Computed values

Ra<sub>3</sub>Pd<sub>2</sub>PtHg<sub>3</sub> (P-62m) | PBEsol with the coupling to phonons | electronic specific heat coefficient γ: 9.55 mJ/(mol K²)
Ag<sub>3</sub>TaTe<sub>4</sub> (P-43m) | HSE | theoretical band-gap energy: 1.90 eV
P<sub>2</sub>S<sub>2</sub>BrCl (Pmn2<sub>1</sub>) | r²SCAN+D4 | atomic volume: 28.3 Å3/atom
ScGeSb (P4/nmm) | r²SCAN | theoretical band-gap energy: 0.00 eV
CsLuI<sub>3</sub> (P6<sub>3</sub>/mmc) | r²SCAN+rVV10 | atomic volume: 40.7 Å3/atom
ScTc3C (Pm-3m) | GGA-PBEsol | maximum local moment m<sub>max</sub>: 0.23 Bohr magnetons | μ_0M_s: 0.21 T | abs((N_↑ − N_↓)/(N_↑ + N_↓)) at E<sub>F</sub>: 1 % | min(E<sub>non</sub>-FM) − E<sub>FM</sub>: 5 meV per magnetic atom
M-niobia | r²SCAN | optical permittivity ε<sub>opt</sub>: 4.81 | lowest optical phonon frequency: -85 cm^-1 | highest zone-centre phonon wavenumber with the longitudinal-optical (LO) correction: 1017 cm^-1 | highest principal index of refraction: 2.27 | max. principal BEC of Nb: 10.25 e
ordered Ta<sub>0.4</sub>Nb<sub>0.6</sub> (I4/mmm) | r²SCAN | flat-surface solar absorptance: 31 % | −Re(ε)/Im(ε) at a wavelength of 633 nm: 0.21 | optical reflectance for 633 nm light: 50 % | daylight transmission through a film of thickness 10 nm: 29 %